DFT results

B-doped Σ9 (114)[1-10] symmetric tilt grain boundary in bcc W, interstitial solute, areal density 4.69 nm⁻²
functional: DFT (r2SCAN)
closest B-W approach: 2.24 angstrom
net Bader charge of the B solute atom: -1.24 e
Δδn (normal expansion, relative to clean GB): 0.12 angstrom